DFT results

Calculations on C$_{4}$H$_{5}$N$_{3}$O$_{2}$ (P1) (uniaxially strained by +1.5% along [100]) with HSE06+D3 yield a computed band gap E$_{g}$ of 3.4 eV.
Calculations on manganese aluminum (Pm-3m) (+2.4% (001) biaxial strain) with r²SCAN yield a net magnetization of 1.6 μB per atom.
Calculations on Ag$_{2}$BaGeSSe$_{3}$ (Cm) (uniaxially strained by -2.25% along [100]) with HSE06 yield a computed band gap E$_{g}$ of 1.1 eV.
Calculations on monoclinic yttrium aluminum chloride YAlCl6 (C2) (ε_biax = -2% in the (001) plane) with rev-vdW-DF2 yield a cell volume per atom of 25 Å3/atom.